Within HSE06+D3(BJ), In<sub>6</sub>S<sub>4</sub>Se<sub>2</sub>Te<sub>3</sub> in Cm, #8 (on the lattice of Sb6S4Se2Te3) is found to have a computed smallest direct gap of 0.737 eV.
In experiments on CdTe (zinc blende, F-43m), the band gap is 1.5 eV. Within HSE06+D3(BJ), cadmium(II) telluride in R-3m, #166 is found to have a computed smallest direct gap of 1.476 eV.
indium selenide iodide in P3m1, #156 (on the lattice of InSeBr) was studied in HSE06+D3, where its computed smallest direct gap equals 2.622 eV and its hole mass (harmonic mean over directions) equals 0.630 m_e.
Within GGA-PBEsol, CdBe<sub>2</sub>S<sub>3</sub> in Cc, #9 (on the lattice of MgBe2S3) is found to have a computed smallest direct gap of 2.990 eV.
Cd2K2STeSe in Cm (under biaxial strain of +1.5% in the (001) plane) was studied in PBE0, where its computed smallest direct gap equals 2.841 eV.
MgZn<sub>5</sub>S<sub>3</sub>Te<sub>3</sub> in P3m1, #156 was studied in TPSSh, where its computed smallest direct gap equals 1.003 eV.
Within PBEsol+D3(BJ), C<sub>8</sub>H<sub>6</sub>Te<sub>2</sub> in P2<sub>1</sub>/c, #14 is found to have a computed smallest direct gap of 2.189 eV.
Within HSE06 hybrid DFT, MgCd3TeSe3 in R3m is found to have a computed smallest direct gap of 1.803 eV and a hole mass (harmonic mean over directions) of 0.319 m_e.
Within MVS, Mg<sub>2</sub>Ti<sub>2</sub>Ir<sub>2</sub>InAl in P-4m2, #115 is found to have a computed smallest direct gap of 1.330 eV.
Within r2SCAN+D3(BJ), HfClI3 in P63mc (on the lattice of TiClI3) is found to have a computed smallest direct gap of 3.153 eV.
C<sub>10</sub>H<sub>10</sub>Cl<sub>2</sub>HgN<sub>6</sub>O<sub>2</sub> in P-1, #2 was studied in M11, where its computed smallest direct gap equals 8.972 eV.
As measured, unstrained AgInS2 (chalcopyrite, I-42d) has a band gap of 1.9 eV. Within HSE06 hybrid DFT, tetragonal AIS (-1% uniaxial strain along [110]) is found to have a computed smallest direct gap of 1.555 eV and a hole mass (harmonic mean over directions) of 0.438 m_e.
C<sub>12</sub>H<sub>16</sub>NiO<sub>2</sub>S<sub>8</sub> in P-1, #2 (at 2 GPa) was studied in HSE06+D3(BJ), where its computed smallest direct gap equals 0.855 eV and its hole mass (harmonic mean over directions) equals 1.104 m_e.
Within HSE06 hybrid DFT, AuInS<sub>2</sub> in P4<sub>2</sub>/m, #84 is found to have a computed smallest direct gap of 4.186 eV and a hole mass (harmonic mean over directions) of 1.482 m_e.
Within DD-r2SCANH, carbon diselenide in Pa-3, #205 (at 3 GPa) is found to have a computed smallest direct gap of 3.358 eV.
LaYAl<sub>2</sub>O<sub>6</sub> in P-3m1, #164 was studied in GGA-PBEsol, where its computed smallest direct gap equals 3.689 eV.